tetragonal MoPd$_{6}$Cu (space group P4/mmm) by r2SCAN → atomic volume 14 Å³ per atom